{"formula": "cubic Fe6NiGaN2", "sg": "Fm-3m, No. 225", "case": "Ni_Ga× defect, supercell of 40 atoms", "xc": "PBEsol+DMFT", "largest long-lived d-shell local moment in the paramagnetic state [μ_B]": 1.588, "largest instantaneous d-electron local moment [μ_B]": 2.274}
{"formula": "orthorhombic TaWS4", "sg": "Pmmn, No. 59", "case": "tantalum-site vanadium, 1-in-4 replacement", "xc": "PBEsol+DMFT", "largest long-lived d-shell local moment in the paramagnetic state [μ_B]": 0.374, "largest instantaneous d-electron local moment [μ_B]": 1.823}
{"formula": "tetragonal Ti2FeRuAl4", "sg": "P-4m2, No. 115", "xc": "PBEsol+DMFT", "largest long-lived d-shell local moment in the paramagnetic state [μ_B]": 0.106, "largest instantaneous d-electron local moment [μ_B]": 1.744}
{"formula": "triclinic CuWO4", "sg": "P-1, No. 2", "case": "(100) slab, thickness t = 4.6 Å", "xc": "PBEsol+DMFT", "remark": "not the ground state", "largest long-lived d-shell local moment in the paramagnetic state [μ_B]": 0.335, "largest instantaneous d-electron local moment [μ_B]": 0.664}
{"formula": "tetragonal MgTi", "sg": "P4/nmm, No. 129", "case": "(101) slab, thickness t = 10.9 Å", "xc": "PBEsol+DMFT", "largest long-lived d-shell local moment in the paramagnetic state [μ_B]": 0.537, "largest instantaneous d-electron local moment [μ_B]": 1.829, "quasiparticle mass enhancement factor m*/mb": 1.271}
{"formula": "Heusler MnFe2Al", "sg": "Fm-3m", "case": "Pb substituting for Al, 1 in 8", "xc": "PBEsol+DMFT", "remark": "not the ground state", "largest long-lived d-shell local moment in the paramagnetic state [μ_B]": 2.499, "largest instantaneous d-electron local moment [μ_B]": 2.910}
{"formula": "trigonal Hf3V2Se9Te", "sg": "P3m1, No. 156", "case": "Ga_V defect (next to 6 Se), 1-in-6 replacement", "xc": "PBEsol+DMFT", "largest long-lived d-shell local moment in the paramagnetic state [μ_B]": 1.271, "largest instantaneous d-electron local moment [μ_B]": 2.168}
{"formula": "orthorhombic Ni6Sn4InBi", "sg": "Amm2, No. 38", "xc": "PBEsol+DMFT", "largest long-lived d-shell local moment in the paramagnetic state [μ_B]": 0.057, "largest instantaneous d-electron local moment [μ_B]": 0.969, "quasiparticle mass enhancement factor m*/mb": 1.224}